formula  system  method  remark  electric quadrupole interaction constant C_Q(⁶⁷Zn) [MHz]
amorphous InGaZnO4 (a-InGaZnO4)  Zn atom (bonded to 4 O; 2.64 Å from the defect) at interstitial H (charge -1; as a hydroxyl; nearest metals Ga at 2.5 Å, Ga at 2.5 Å, Zn at 2.6 Å, Zn at 3.0 Å and In at 3.3 Å)  HSE06 on r2SCAN geometries  such values missed their lab check; a learned potential made the glass; it may ionize in a larger cell; metals trap two of the electrons, and in HSE06 such forms are almost never as stable as charge +1; includes a lasting rearrangement of the glass  21.9